Simulation summary

Formula & Space group & Theory & E_f [eV atom⁻¹] \\
\hline
Tl4V2O7 & P63mc & r2SCAN+rVV10 & -1.80 \\